DFT results

Crystal  System  Functional  Remark  Vertical trap level above E_V of Si0.75Ge0.25, charge state +2 → +1 [eV]  Franck-Condon relaxation energy in charge state +1 after the vertical transition from +2 [eV]  Vertical trap level above E_V of Si0.75Ge0.25, charge state +1 → +2 [eV]  Franck-Condon relaxation energy in charge state +2 after the vertical transition from +1 [eV]  Mass-weighted structural difference between the equilibrium geometries in charge states +2 and +1 [amu^½ Å]
Si vacancy near the interface of nitrided SiO2 on Si0.75Ge0.25(110) strained to Si  8.5 Å into Si0.75Ge0.25 from interface 1, local environment 3 Ge + 1 Si  HSE06  one site in one model; one charge is only metastable; this method missed its lab check  -0.08  0.16  -0.38  0.15  4.6